First-principles data

amorphous In-Ga-Zn oxide (In:Ga:Zn = 2:3:1), Zn atom (bonded to 5 O; 2.32 Å from the defect) at interstitial H (charge +1; as a hydroxyl; nearest metals Zn at 2.3 Å, Zn at 2.4 Å, Ga at 2.4 Å, Ga at 2.5 Å and In at 3.0 Å) | HSE06 on r2SCAN geometries (remark: such values missed their lab check; a learned potential made the glass) | C_Q(⁶⁷Zn): 16.2 MHz
amorphous mixed oxide of indium, gallium and zinc in the atomic proportions 2:1:3, Zn atom (bonded to 4 O at 1.89 to 2.03 Å), defect-free, quenched sample 6 | LAK on r2SCAN geometries (remark: such values missed their lab check; a learned potential made the glass) | C_Q(⁶⁷Zn): 27.1 MHz
amorphous mixed oxide of indium, gallium and zinc in the atomic proportions 1:3:6, Zn atom (bonded to 4 O; to 5 O without the defect; 2.39 Å from the defect) at an O vacancy (charge 0; the missing O was bonded to 2 Ga and 1 Zn; nearest metals Ga at 1.0 Å, Ga at 2.0 Å, Zn at 2.4 Å, Zn at 3.1 Å and Zn at 3.6 Å) | HSE06 on r2SCAN geometries (remark: such values missed their lab check; a learned potential made the glass) | C_Q(⁶⁷Zn): -17.9 MHz
amorphous mixed oxide of indium, gallium and zinc in the atomic proportions 3:2:1, Zn atom (bonded to 5 O; 2.82 Å from the defect) at an O vacancy holding one H (charge +1; as H on metal; the missing O was bonded to 2 In, 1 Ga and 1 Zn; nearest metals In at 2.0 Å, In at 2.1 Å, Ga at 2.7 Å, Zn at 2.9 Å and Zn at 3.0 Å) | LAK on r2SCAN geometries (remark: such values missed their lab check; a learned potential made the glass) | C_Q(⁶⁷Zn): 29.5 MHz
amorphous InGaZnO4 (a-InGaZnO4), Zn atom (neighbours O at 1.99, 2.03, 2.06 and 2.08 Å; H at 1.73 Å; nearest metal In at 2.93 Å; 1.73 Å from the defect) at an O vacancy with one H 2.7 Å away (charge -1; as H on metal; the missing O was bonded to 1 In and 2 Zn; the metals nearest to the vacant site are Zn at 1.2 Å, Zn at 1.8 Å, In at 2.3 Å, Ga at 2.9 Å and Ga at 2.9 Å) | LAK on r2SCAN geometries (remark: such values missed their lab check; a learned potential made the glass; metals trap two of the electrons, and in HSE06 such forms are almost never as stable as charge +1) | C_Q(⁶⁷Zn): 20.1 MHz | asymmetry parameter of the nuclear quadrupole interaction: 0.59
indium zinc oxide (amorphous, 1 In per 2 Zn), Zn atom (bonded to 5 O at 2.03 to 2.25 Å), defect-free, quenched sample 4 | LAK on r2SCAN geometries (remark: such values missed their lab check; a learned potential made the glass) | C_Q(⁶⁷Zn): -12.9 MHz
indium zinc oxide (amorphous, 2 In per 1 Zn), Zn atom (bonded to 3 O; to 4 O without the defect; 2.43 Å from the defect) at interstitial H (charge -1; as a hydroxyl; nearest metals Zn at 2.4 Å, Zn at 2.6 Å, In at 2.7 Å, In at 2.8 Å and In at 2.8 Å) | HSE06 on r2SCAN geometries (remark: such values missed their lab check; a learned potential made the glass; it may ionize in a larger cell; metals trap two of the electrons, and in HSE06 such forms are almost never as stable as charge +1; the sign means little, as η is near 1) | C_Q(⁶⁷Zn): 12.7 MHz
amorphous mixed oxide of indium, gallium and zinc in the atomic proportions 1:1:2, Zn atom (with a share of the trapped electrons; neighbours O at 1.97, 2.03 and 2.08 Å; nearest metal Zn at 2.42 Å; 1.64 Å from the defect) at an O vacancy with one H 2.4 Å away (charge -1; as H on metal; the missing O was bonded to 1 In, 1 Ga and 2 Zn; the metals nearest to the vacant site are Zn at 1.5 Å, Zn at 1.6 Å, In at 2.0 Å, Ga at 3.0 Å and Ga at 3.6 Å) | r²SCAN (remark: such values missed their lab check; a learned potential made the glass; it may ionize in a larger cell; metals trap two of the electrons, and in HSE06 such forms are almost never as stable as charge +1; includes a lasting rearrangement of the glass) | C_Q(⁶⁷Zn): -11.5 MHz | asymmetry parameter of the nuclear quadrupole interaction: 0.87
gallium zinc oxide (amorphous, 2 Ga per 1 Zn), Zn atom (bonded to 3 O; to 4 O without the defect; 2.70 Å from the defect) at an O vacancy (charge +2; the missing O was bonded to 2 Ga and 2 Zn; nearest metals Ga at 2.2 Å, Zn at 2.4 Å, Ga at 2.4 Å, Zn at 2.7 Å and Zn at 2.8 Å) | HSE06 on r2SCAN geometries (remark: such values missed their lab check; a learned potential made the glass) | C_Q(⁶⁷Zn): 55.1 MHz
indium zinc oxide (amorphous, 1 In per 3 Zn), Zn atom (bonded to 3 O and 1 H; to 4 O without the defect; 1.65 Å from the defect) at an O vacancy holding one H (charge -1; as H on metal; the missing O was bonded to 1 In and 3 Zn; nearest metals Zn at 1.9 Å, Zn at 2.0 Å, Zn at 2.1 Å, In at 2.2 Å and Zn at 3.1 Å) | r²SCAN (remark: such values missed their lab check; a learned potential made the glass; it may ionize in a larger cell; metals trap two of the electrons, and in HSE06 such forms are almost never as stable as charge +1; the sign means little, as η is near 1) | C_Q(⁶⁷Zn): -19.7 MHz | asymmetry parameter of the nuclear quadrupole interaction: 0.98
amorphous Ga-Zn oxide (Ga:Zn = 1:2), Zn atom (bonded to 3 O; to 4 O without the defect; 2.29 Å from the defect) at an O vacancy holding one H (charge -1; as H on metal; the missing O was bonded to 4 Zn; nearest metals Zn at 1.7 Å, Zn at 2.0 Å, Zn at 2.3 Å, Zn at 2.7 Å and Zn at 3.3 Å) | r²SCAN (remark: such values missed their lab check; a learned potential made the glass; it may ionize in a larger cell; metals trap two of the electrons, and in HSE06 such forms are almost never as stable as charge +1; includes a lasting rearrangement of the glass) | C_Q(⁶⁷Zn): 45.6 MHz | asymmetry parameter of the nuclear quadrupole interaction: 0.82
amorphous mixed oxide of indium, gallium and zinc in the atomic proportions 5:1:3, Zn atom (bonded to 4 O at 1.90 to 2.01 Å), defect-free, quenched sample 5 | r2SCAN with semicore states (remark: such values missed their lab check; a learned potential made the glass) | C_Q(⁶⁷Zn): -17.9 MHz
amorphous In-Ga-Zn oxide (In:Ga:Zn = 1:1:4), Zn atom (bonded to 4 O; 3.73 Å from the defect) at an O vacancy with one H 4.2 Å away (charge -1; as H on metal; the missing O was bonded to 4 Zn; the metals nearest to the vacant site are Zn at 1.5 Å, Zn at 1.7 Å, In at 2.1 Å, Zn at 2.7 Å and Zn at 3.3 Å) | LAK on r2SCAN geometries (remark: such values missed their lab check; a learned potential made the glass; it may ionize in a larger cell; metals trap two of the electrons, and in HSE06 such forms are almost never as stable as charge +1) | C_Q(⁶⁷Zn): -20.9 MHz
indium zinc oxide (amorphous, 1 In per 5 Zn), Zn atom (bonded to 4 O at 1.93 to 2.02 Å), defect-free, quenched sample 3 | r2SCAN with semicore states (remark: such values missed their lab check; a learned potential made the glass) | C_Q(⁶⁷Zn): -15.4 MHz
amorphous mixed oxide of indium, gallium and zinc in the atomic proportions 2:1:2, Zn atom (bonded to 5 O; 3.54 Å from the defect) at an O vacancy holding two H (charge +2; as one H on metal and a hydroxyl; the missing O was bonded to 2 In and 1 Zn; nearest metals In at 1.8 Å, Zn at 2.5 Å, Zn at 2.7 Å, In at 2.8 Å and Zn at 3.2 Å) | r²SCAN (remark: such values missed their lab check; a learned potential made the glass; the structure isn't a minimum in HSE06; includes a lasting rearrangement of the glass; the sign means little, as η is near 1) | C_Q(⁶⁷Zn): 16.9 MHz | asymmetry parameter of the nuclear quadrupole interaction: 0.91
amorphous mixed oxide of indium, gallium and zinc in the atomic proportions 5:1:6, Zn atom (bonded to 4 O at 1.97 to 2.02 Å), defect-free, quenched sample 6 | LAK on r2SCAN geometries (remark: such values missed their lab check; a learned potential made the glass) | C_Q(⁶⁷Zn): 30.0 MHz
amorphous Ga-Zn oxide (Ga:Zn = 1:5), Zn atom (bonded to 4 O at 1.90 to 2.16 Å), defect-free, quenched sample 6 | r2SCAN with semicore states (remark: such values missed their lab check; a learned potential made the glass) | C_Q(⁶⁷Zn): -21.1 MHz
amorphous In-Zn oxide (In:Zn = 1:1), Zn atom (bonded to 4 O; 3.81 Å from the defect) at an O vacancy holding one H (charge +1; as H on metal; the missing O was bonded to 1 In and 3 Zn; nearest metals In at 1.8 Å, Zn at 2.1 Å, Zn at 2.3 Å, Zn at 3.1 Å and Zn at 3.3 Å) | HSE06 on r2SCAN geometries (remark: such values missed their lab check; a learned potential made the glass; includes a lasting rearrangement of the glass) | C_Q(⁶⁷Zn): -13.9 MHz
gallium zinc oxide (amorphous, 1 Ga per 1 Zn), Zn atom (bonded to 4 O at 1.93 to 2.02 Å), defect-free, quenched sample 7 | LAK on r2SCAN geometries (remark: such values missed their lab check; a learned potential made the glass) | C_Q(⁶⁷Zn): -18.7 MHz
amorphous mixed oxide of indium, gallium and zinc in the atomic proportions 1:4:1, Zn atom (bonded to 5 O; 3.00 Å from the defect) at interstitial H (charge +1; as a hydroxyl; nearest metals Ga at 2.4 Å, Ga at 2.4 Å, Ga at 2.8 Å, Zn at 3.0 Å and Ga at 3.1 Å) | HSE06 on r2SCAN geometries (remark: such values missed their lab check; a learned potential made the glass; the sign means little, as η is near 1) | C_Q(⁶⁷Zn): -29.4 MHz